crystal & system & method & remark & energy relative to 0.667 rock-salt MgO + 0.333 wurtzite BeO [meV per formula unit] \\
\hline
NaCl-type MgO–BeO superlattice with (110) orientation & alternating 4 and 2 cation planes, zero stress & DFT-PBEsol & not checked against measurements & 193.9 \\